melt-quenched amorphous InGaZnO4 (quench rate 270 K/ps), O atom (bonded to 2 In and 1 Ga; 3.90 Å from the defect) at an O vacancy (charge 0; the missing O was bonded to 2 In, 1 Ga and 1 Zn; nearest metals Zn at 1.8 Å, In at 1.9 Å, In at 2.7 Å, Ga at 3.3 Å and Ga at 3.5 Å)
functional: HSE06 on r2SCAN geometries
remark: such values missed their lab check; a learned potential made the glass; includes a lasting rearrangement of the glass
¹⁷O quadrupolar coupling constant C_Q: 4.30 MHz

α-quartz silica, F interstitial (F_i), charge 0, spin 1/2, about C1 symmetry, nucleus: Si with 4 O at 1.61 to 1.62 Å, 6.52 Å from the atom with the most spin
functional: HSE06
remark: the isotropic part lacks core polarization
smallest-magnitude principal value of the ²⁹Si hyperfine tensor: -1.08 MHz
intermediate-magnitude principal value of the ²⁹Si hyperfine tensor: -1.10 MHz
largest-magnitude principal value of the ²⁹Si hyperfine tensor: -1.74 MHz

electron ionization of gaseous Mo(CO)4(PH3) with neutral loss of Mo(CO)3(PH3) to leave CO⁺ and 2 free electrons
functional: B2GP-PLYP-D3(BJ)//ωB97X-D3(BJ)
remark: not checked against measurements
thermochemical threshold E_th(0 K): 15.75 eV

the reaction N(CH3)2* + N2H4* → HN(CH3)2* + NH2NH* on Mo(321)
functional: rev-vdW-DF2
remark: a much lower path may exist
d_TS(N-H), breaking bond: 1.20 Å
forming N-H bond distance at the TS: 1.46 Å
ν_imag of the transition state (magnitude, slab frozen): 702 cm⁻¹
transition-state net Bader charge of the adsorbate: -0.57 e
E_ZPE(TS) − E_ZPE(IS): -0.14 eV

diamond cubic silicon in Fd-3m, substitutional In dopant adjacent to a substitutional Zn dopant (In_Si–Zn_Si), charge 0, spin 1/2, about Cs symmetry, nucleus: Si with 4 Si at 2.35 to 2.36 Å, 3.78 Å from the atom with the most spin, mean of 2 alike
functional: PBEsol on HSE06 geometries
remark: the cell is far too small for this state
local spin population from Voronoi analysis: 0.011 electrons

hydroxylated (-111) face of monoclinic-phase HfO2 bearing 2.3 terminal and 2.3 bridging OH groups per square nanometer, O atom (bonded to C and Si, and to Hf of the surface; one of 2 alike) of intact adsorbed SiPh(OMe)3, adsorbate coverage of 0.76 per nm²
functional: r2SCAN ΔSCF on r2SCAN+rVV10 geometries
remark: not checked against measurements
core-level O 1s binding-energy shift (relative to O bonded to C and Si in gaseous SiPh(OMe)3): -0.20 eV
initial-state part of the O 1s shift (relative to O bonded to C and Si in gaseous SiPh(OMe)3): 1.37 eV
final-state (screening) part of the O 1s shift (relative to O bonded to C and Si in gaseous SiPh(OMe)3): -1.57 eV

Mn(EtCp)2 adsorbed on hydroxylated α-Al2O3(0001), with 15.3 bridging OH per nm², coverage 0.73 per nm², intact
functional: ωB97M-V//r2SCAN+rVV10
remark: not checked against measurements
electronic adsorption energy ΔE_ads, exothermic negative: -1.12 eV

ruthenium (Ru) in P63/mmc, F trapped at a vacancy, F coordinated by 3 Ru, vacancy formation energy included, F from HF releasing H2
functional: r2SCAN
remark: not checked against measurements
solution energy E_sol excluding zero-point energy: 4.50 eV
E_sol (with ZPE): 4.43 eV

the aqueous equilibrium [MoO2(H3SiO4)2(H2O)2] ⇌ [MoO2(H3SiO4)2(OH)]⁻ + H2O + H⁺, ligand, in any protonation state: silicate
functional: LC-ωPBE-D3(BJ)/SMD//B3LYP-D4 with no outer waters and a literature proton hydration energy
remark: the same calculation in ωB97M-V/SMD missed its lab check; the method's mean absolute error on like measurements is 4.1 log units
acidity constant pK_a at 25 °C: 3.7